Li5Cu3Co2O10 in C2/m, species: O2, start: crystal | r²SCAN+U (remark: the crystal is unstable) | O2 release energy: 1.46 eV per molecule